Computed values

| compound | space group | method | CIE 1976 lightness | redness (a*) | CIE b* | CIELAB chroma C* |
|---|---|---|---|---|---|---|
| Rh2Y2Si | #15 | r2SCAN | 75 | 1 | 2 | 2 |
| ScHfSn4 | Amm2 | r2SCAN | 80 | 0.00 | 1 | 1 |
| Sn5As4Se | C2/m | r2SCAN | 87 | -1 | 0.00 | 1 |
| Pd2Y3Ge3 | #63 | r2SCAN | 73 | 2 | 1 | 2 |